Calculated properties

When Ni6SnAs in P4/mmm is calculated with r²SCAN, the spectral width of the hyperbolic regime is 0.00 eV and the average imaginary part of the interband relative permittivity (800–2500 nm) is 49.
When Ca5N2Se2 in C2/m is calculated with r²SCAN, the electron DOS effective mass is 0.36 mₑ, the Nc at 300 K is 5.5e+18 cm⁻³, the E_CB2 − E_CB1 is 1.03 eV, the hole effective mass mh* is 0.99 mₑ, the mdh* is 1.5 mₑ and the 300 K effective density of valence-band states NV is 4.6e+19 cm⁻³.
When Ni6CuZn2 in C2/m is calculated with r²SCAN, the average Bader charge of Ni is -0.09 e, the average Bader charge of Cu is -0.02 e and the average Bader charge of Zn is 0.29 e.
When Ba6BiSe4 in Cmcm is calculated with r2SCAN+rVV10, the Se 4p orbital occupancy per atom is 5.5 and the band center ε_4p − EF of occupied Se states is -3.37 eV.
When LiY2Si2 in P4/mbm is calculated with r²SCAN, the average atomic basin volume of lithium from Bader analysis is 3.9 Å³, the average atomic basin volume of yttrium from Bader analysis is 19.0 Å³ and the average atomic basin volume of silicon from Bader analysis is 33.0 Å³.
When SrCuAlGe2 in I-4m2 is calculated with r²SCAN, the average atomic basin volume of strontium from Bader analysis is 18.4 Å³, the average atomic basin volume of copper from Bader analysis is 16.3 Å³, the average atomic basin volume of aluminum from Bader analysis is 9.2 Å³ and the average atomic basin volume of germanium from Bader analysis is 27.1 Å³.
We ran HSE06 on BaCu2(AsO4)2 in P2_1/c and found that its calculated smallest direct band-gap energy Eg,dir is 4.15 eV.
When Rh6Zn5Sn in Cmmm is calculated with r²SCAN, the Rh 4d orbital occupancy per atom is 8.7, the band center ε_4d − EF of occupied Rh states is -2.12 eV, the Zn 3d orbital occupancy per atom is 10, the band center ε_3d − EF of occupied Zn states is -6.84 eV, the Sn 5s orbital occupancy per atom is 1.3 and the band center ε_5s − EF of occupied Sn states is -8.54 eV.